crystal, case, theory, remark, result
adsorbate-free (111) surface of CoSi2 with Si/Co/Si as its top three atomic layers, "C atom (bonded to 3 H and C; one of 6 alike) of intact adsorbed SiH2(NHtBu)2, at a coverage of 0.91/nm²", RPBE ΔSCF on r²SCAN+rVV10 geometries, "not checked against measurements; at best metastable, as a reacted form is lower", "core-level C 1s binding-energy shift (relative to C bonded to 3 H and C in gaseous SiH2(NHtBu)2, after adding the adsorbate-free surface's work function) -0.56 eV"
bare TiN(100), "C atom (in CH3Cl2Si; bonded to 3 H and Si) of reacted SiMeCl3 (split into CH3Cl2Si (on Ti) and Cl (on Ti)), coverage 0.86 per nm²", RPBE ΔSCF on r²SCAN+rVV10 geometries, "not checked against measurements; other products may be lower; the hole is probably overscreened in this small cell; a charge-transfer final state, so the main line may lie higher", "core-level C 1s binding-energy shift (relative to C bonded to 3 H and Si in gaseous SiMeCl3, after adding the adsorbate-free surface's work function) -3.61 eV"
monoclinic HfO2, "S–Cu defect pair (S_O–Cu_i), charge 0, spin 1/2, on the O site with 3 Hf at a mean 2.08 Å, about C1 symmetry, nucleus: O with 1 Cu at 1.98 Å and 3 Hf at 2.10 to 2.18 Å, 1.98 Å from the atom with the most spin", r²SCAN on HSE06 geometries, this charge is never the stable one; in a test radical the isotropic part was over 25% off the all-electron value, ¹⁷O hyperfine coupling (A_xx + A_yy + A_zz)/3 -30.6 MHz; ¹⁷O dipolar hyperfine coupling T (A∥ = a_iso + 2T) -9.81 MHz
a-InGaZnO (In:Ga:Zn = 1:2:1), O vacancy holding one H (charge +1), DFT (r2SCAN), not checked against measurements; a learned potential made the glass; with the core hole its sign may differ; some sites include a lasting rearrangement of the glass, "1σ spread of the initial-state O 1s core-level shift over 24 defect sites, each averaged over all O within 4 Å of the defect, referenced to the same atoms without the defect 0.08 eV"